| Compound | System | Theory | Remark | Result |
|---|---|---|---|---|
| clean (100)-oriented TiN surface | C atom (in C4F5; bonded to C and 2 F; one of 2 alike) of reacted hexafluorobutadiene (split into C4F5 (on Ti) and F (on Ti)), coverage = 0.86/nm2 | r2SCAN+rVV10 | other products may be lower | r(C-C) 1.32 Å; d_min(C–F) 1.33 Å; maximum C–F bond length 1.36 Å; height relative to the topmost heavy atom of the surface before adsorption 2.9 Å |
| 4H-SiC | V_{Si}–C_{Si}, 4H structure, net charge -1, Cs-symmetric geometry | RPBE at r2SCAN's lattice | the ground state's spin is unsure | d_min(C–C) at the defect 1.573 Å |